Simulation summary

According to LAK, HfTe4 (#124) has an enthalpy of formation of -0.5 eV per atom.
At the r2SCAN+D3(BJ) level, YScInGaN4 (#6) shows a CBM effective mass of 0.26 m_e.